DFT results

Compound; Space group; Functional; Volume per atom [Å³/atom]
LiTaPtZn; F-43m; PBEsol; 14.2